Formula & Space group & System & Method & Lowest optical phonon frequency at Γ (imaginary shown as negative) [cm^-1] \\
\hline
Cd4Hg2S3TeSe2 & Cm & -2.4% biaxial strain in the (001) plane & SevenNet-0 (machine-learned potential) & 19.51 \\